First-principles data

formula; space group; case; functional; remark; result
Pt; Fm-3m; kink in the B step (close-packed, with a triangular microfacet) on the (111) surface, unreconstructed, from the vicinal (17 19 9) surface with kinks 12.5 Å apart and terraces 8.0 Å wide; r2SCAN+rVV10 on rescaled PBEsol geometries; "this method missed its lab check; not converged with the slab's thickness or the k-mesh"; "kink creation energy 315 meV; mean thermal kink spacing x0 (independent-kink estimate, 25 °C) 29000 nm; mean thermal kink spacing x0 (independent-kink estimate, 200 °C) 310 nm; mean thermal kink spacing x0 (independent-kink estimate, 400 °C) 32 nm"
gaseous Fe(C13H9)(C5H5) (C13H9 has SMILES c1ccc2c(c1)cc1cccc[c-]12); -; from the crystal with space group Cmc21, 2 formula units per primitive cell; r2SCAN on an unrelaxed geometry taken from a crystal; -; "E(S = 1) − E(S = 0) 108 kJ mol⁻¹; E(S = 2) − E(S = 0) 214 kJ mol⁻¹"